Computed values

When Ca2HfPt4Si3 in P-4m2 is calculated with DFT (r2SCAN), the calculated Eg^SOC is 0.00 eV.